Simulation summary

Zn4SSe2Te (P4/mmm, #123) | DFT (PBEsol) | min. optical phonon freq. at Γ (imag. as negative): -96.43 cm^-1